Calculated properties

r²SCAN+rVV10 gives the etch step (*N)Si(OH)3 + H2O(g) + NH3(g) → *NH + NH3(g) + Si(OH)4(g) (H2O breaking the last Si-N back bond, with NH3 as the proton's relay; once the site has reacted with 2 H2O) on β-Si3N4(0001) with 6.0 NH2 and 6.0 NH per nm² (1.50 nm² cell) an equilibrium length of the newly formed N-H bond in the optimized product structure of 1.01 Å.